Formula; Symmetry; System; Method; Result
(10-10)-oriented ScAlN2 surface; R-3m; 5.3 Å thick; PET-MAD-S 1.6 (machine-learned potential); surface energy γ 3.29 J/m2
(11-20)-oriented rhombohedral elemental bismuth surface; -; 11.3 Å thick; PBEsol; "nearest-neighbor distance averaged over all atoms 2.980 Å; separation of the film's two opposite outermost atomic planes 8.732 Å; shortest interatomic distance 2.916 Å"